Crystal  Symmetry  System  Method  Result
NaLaSb  P63/mmc  -  r²SCAN  average volume per atom 30.2 Å^3/atom
B2 ScRh  Pm-3m  (110) surface  r²SCAN  ΔE_CO* (r2SCAN) -2.107 eV
Sc₂AlSi₂ (110)  P4/mbm  -  r²SCAN  E_surf 1.46 J m⁻²
TmNb₂B₆  P6/mmm  -  r²SCAN  shear modulus G 224 GPa; E-modulus 519 GPa